First-principles data

Task: estimate the SevenNet-l3i5 (machine-learned potential) result for Ni2PbO4 (Fd-3m) (remark: without LO-TO splitting).
Answer: top optical phonon 500 cm⁻¹

Q: What does PBEsol give for CoPtF6 (R-3) (at 3 GPa) (remark: without LO-TO splitting)?
A: The top optical phonon is 560 cm⁻¹.